First-principles data

* ZrScRu7 [Cm]: r2SCAN meta-GGA mean distance from the Ru site to its first shell of neighbours 2.772 Å